formula & system & theory & remark & transition level above valence band of amorphous In2O3 (0/-1) [eV] \\
\hline
H_i point defect near the interface of a-HfO$_2$ on a-In$_2$O$_3$ & amorphous HfO$_2$ layer, 5.4 Å away from interface 2, bonded to 1 oxygen when the charge is +1 and to 2 hafnium when it is -1 & r2SCAN meta-GGA & one site in one model; a metastable level in HSE06; the same calculation in HSE06 missed its lab check & 0.76 \\